Computed values

Within MACE-MPA-0 (machine-learned potential), VAu₄ (C2/m) (+3.6% shear strain between [010] and [100]) is found to have a strain energy E_s of 3.720 meV per atom and a stress in shear of 1.925 GPa. Within r2SCAN, Hf4ZrSnN8 (Amm2) (+1.2% uniaxial strain along [010]) is found to have a strain energy E_s of 2.829 meV per atom and an axial stress under uniaxial loading (tensile positive) of 6.447 GPa. B2 RuGa (+1.5% biaxial strain in the (001) plane, other dimensions held) was studied in PET-OMAD-S (machine-learned potential), where its strain energy E_s equals 8.206 meV per atom and its mean in-plane stress σ_∥ (positive = tensile) equals 6.322 GPa. Ti₃Ru₃IrPt₂Sn₃ (Imm2) (+1.5% uniaxial strain along [100]) was studied in MACE-MPA-0 (machine-learned potential), where its strain energy E_s equals 1.593 meV per atom and its axial stress under uniaxial loading (tensile positive) equals 2.135 GPa. Within PBEsol, Pb₇S₅Se₂ (C2/m) (+1.5% biaxial strain in the (001) plane) is found to have a strain energy E_s of 3.458 meV per atom and a mean in-plane stress σ_∥ (positive = tensile) of 1.374 GPa. Fe₃CoNi₈ (Cmmm) (+1% biaxial strain in the (001) plane) was studied in MEAM (force field), where its strain energy E_s equals 2.058 meV per atom and its mean in-plane stress σ_∥ (positive = tensile) equals 2.892 GPa. V5Se4 (I4/m) (+2.25% biaxial strain in the (001) plane) was studied in PET-MAD-S 1.6 (machine-learned potential), where its strain energy E_s equals 10.22 meV per atom and its mean in-plane stress σ_∥ (positive = tensile) equals 4.514 GPa. Within PET-OMat-S (machine-learned potential), SiN2 (Pa-3) (+2.4% uniaxial strain along [001], other dimensions held) is found to have a strain energy E_s of 8.549 meV per atom and an axial stress under uniaxial loading (tensile positive) of 14.63 GPa. Sn₃Ge₂Si₇ (P3m1) (+2% biaxial strain in the (11-20) plane) was studied in PBEsol, where its strain energy E_s equals 8.552 meV per atom and its mean in-plane stress σ_∥ (positive = tensile) equals 2.850 GPa. HgTa2O6 (P42/mnm) (+1.5% biaxial strain in the (001) plane) was studied in r2SCAN, where its strain energy E_s equals 4.208 meV per atom and its mean in-plane stress σ_∥ (positive = tensile) equals 3.749 GPa. AgPSe (Pnma) (-1.6% biaxial strain in the (001) plane) was studied in MACE-MPA-0 (machine-learned potential), where its strain energy E_s equals 1.762 meV per atom and its mean in-plane stress σ_∥ (positive = tensile) equals -0.776 GPa. Within BEEF-vdW, ruthenium tetroxide (RuO₄) (C2/c) (+1% biaxial strain in the (001) plane) is found to have a strain energy E_s of 0.000 meV per atom and a mean in-plane stress σ_∥ (positive = tensile) of 0.184 GPa. Within PET-MAD-S 1.6 (machine-learned potential), Mg₂BeCd₃Te₆ (P3m1) (-1.5% biaxial strain in the (0001) plane, other dimensions held) is found to have a strain energy E_s of 4.074 meV per atom and a mean in-plane stress σ_∥ (positive = tensile) of -1.375 GPa. Within PET-OMat-S (machine-learned potential), NaCdI₃ (R-3) (+2% biaxial strain in the (0001) plane, other dimensions held) is found to have a strain energy E_s of 3.621 meV per atom and a mean in-plane stress σ_∥ (positive = tensile) of 0.735 GPa. Within PBEsol, Cs₂NbI₆ (Fm-3m) (+2.4% biaxial strain in the (110) plane, other dimensions held) is found to have a strain energy E_s of 3.726 meV per atom and a mean in-plane stress σ_∥ (positive = tensile) of 0.559 GPa. Within r2SCAN, SrAg₂GeS₂Se₂ (P1) (-2% biaxial strain in the (010) plane) is found to have a strain energy E_s of 3.628 meV per atom and a mean in-plane stress σ_∥ (positive = tensile) of -1.150 GPa. Within PET-OMat-S (machine-learned potential), Ti6Co5Ir (Immm) (+2% uniaxial strain along [010]) is found to have a strain energy E_s of 2.437 meV per atom and an axial stress under uniaxial loading (tensile positive) of 2.821 GPa. Within r2SCAN, BaCr₂O₅ (Pmmn) (+4.5% uniaxial strain along [001]) is found to have a strain energy E_s of 3.796 meV per atom and an axial stress under uniaxial loading (tensile positive) of 2.015 GPa. Hf3NbO8 (Cmmm) (-2% uniaxial strain along [001]) was studied in r2SCAN, where its strain energy E_s equals 2.425 meV per atom and its axial stress under uniaxial loading (tensile positive) equals -3.931 GPa. ordered Hg₀.₆Zn₀.₄Se (Cm) (+3% uniaxial strain along [100], other dimensions held) was studied in Stillinger-Weber (force field), where its strain energy E_s equals 6.244 meV per atom and its axial stress under uniaxial loading (tensile positive) equals 2.597 GPa. Within PBEsol, Fe3Si (Fm-3m) (-4.5% uniaxial strain along [111]) (remark: doubtful) is found to have a strain energy E_s of 31.52 meV per atom. Within r2SCAN, LiBa₄Bi₃O₁₂ (Im-3m) (-1% uniaxial strain along [111]) is found to have a strain energy E_s of 0.828 meV per atom and an axial stress under uniaxial loading (tensile positive) of -1.566 GPa. Within MACE-MPA-0 (machine-learned potential), rock-salt cadmium telluride (Fm-3m) (+1.5% biaxial strain in the (110) plane, other dimensions held) is found to have a strain energy E_s of 3.879 meV per atom and a mean in-plane stress σ_∥ (positive = tensile) of 1.375 GPa. chalcopyrite copper indium telluride (-2.25% uniaxial strain along [001]) was studied in PBEsol, where its strain energy E_s equals 1.690 meV per atom and its axial stress under uniaxial loading (tensile positive) equals -0.775 GPa. ordered Ta₀.₇₅Nb₀.₂₅FeCoGa (P-43m) (+3% biaxial strain in the (111) plane, other dimensions held) was studied in PET-OMat-S (machine-learned potential), where its strain energy E_s equals 31.85 meV per atom and its mean in-plane stress σ_∥ (positive = tensile) equals 12.24 GPa. Within GFN1-xTB (tight binding), platinum (Pt) (Fm-3m) (-2.4% uniaxial strain along [001]) is found to have a strain energy E_s of -0.343 meV per atom and an axial stress under uniaxial loading (tensile positive) of 0.283 GPa. In5SnSb2AsTe (P1) (+1% biaxial strain in the (001) plane) was studied in PET-OMat-S+D3(BJ) (machine-learned potential), where its strain energy E_s equals 1.129 meV per atom and its mean in-plane stress σ_∥ (positive = tensile) equals 0.541 GPa. Ca5Au4Mg (P4/mmm) (+1.2% uniaxial strain along [001]) was studied in SevenNet-0 (machine-learned potential), where its strain energy E_s equals 0.276 meV per atom and its axial stress under uniaxial loading (tensile positive) equals 0.289 GPa. Within PET-MAD-S 1.6 (machine-learned potential), HfNb₂MoC₄ (C2/m) (-1.5% uniaxial strain along [001]) is found to have a strain energy E_s of 2.715 meV per atom and an axial stress under uniaxial loading (tensile positive) of -5.222 GPa. Ba₂RhPdSn₄ (Amm2) (+3% biaxial strain in the (100) plane) was studied in PBEsol, where its strain energy E_s equals 10.05 meV per atom and its mean in-plane stress σ_∥ (positive = tensile) equals 2.061 GPa. Within PET-OMat-S (machine-learned potential), CrMn₂Co (Fm-3m) (+2.4% biaxial strain in the (110) plane) is found to have a strain energy E_s of 12.70 meV per atom and a mean in-plane stress σ_∥ (positive = tensile) of 7.020 GPa. La₂Pd₄Pt₂Al (C2/m) (+1.2% uniaxial strain along [001]) was studied in CHGNet 0.3.0 (machine-learned potential), where its strain energy E_s equals 0.643 meV per atom and its axial stress under uniaxial loading (tensile positive) equals 0.902 GPa.